Computed values

Q: What does PBE+D3 give for Al3P2Sb (space group P3m1)?
A: The calculated bandgap is 0.3 eV.

Q: What does DFT (PBEsol) give for MgCdHg2Te4 (space group Pmm2)?
A: The calculated bandgap is 0.4 eV.

Q: What does HSEsol give for TiSnBa2O6 (space group Pmm2) (on the lattice of Sr2SnTiO6)?
A: The calculated bandgap is 3.8 eV.

Task: estimate the MS2 result for GaPt2Sb (space group Pmn2_1).
Answer: calculated bandgap 0.0 eV

Task: estimate the GW (G₀W₀@PBE) result for Sc2GeSiO7 (space group Cm).
Answer: calculated bandgap 7.1 eV

Task: estimate the PBE0@PBE result for hexagonal zinc(II) selenide (+3% biaxial strain in the (0001) plane, other dimensions held).
Answer: calculated bandgap 2.6 eV
In the lab, unstrained ZnSe (wurtzite, P63mc) shows a band gap of 2.8 eV.

Q: What does optB88-vdW give for NbTaHfC3 (space group P3m1)?
A: The calculated bandgap is 0.0 eV.

Task: estimate the GW (G₀W₀@PBE) result for LiOH (anhydrous lithium hydroxide) (space group P4/nmm).
Answer: calculated bandgap 7.5 eV

Task: estimate the DFT (PBE) result for NiPt (space group R-3m) (+3% shear strain between [0001] and [11-20]).
Answer: calculated bandgap 0.0 eV
When unstrained Pt0.5Ni0.5 (alloy, disordered fcc, Fm-3m) is measured, the band gap is 0 eV (a metal, no gap).

Q: What does DFT (PBE) give for Si3GeSn2 (space group P3m1)?
A: The calculated bandgap is 0.0 eV.

Q: What does SCAN give for AlGa2In3Sb6 (space group Cm)?
A: The calculated bandgap is 0.0 eV.

Task: estimate the LAK result for Ta2Ti2ZrN5 (space group R3m).
Answer: calculated bandgap 0.0 eV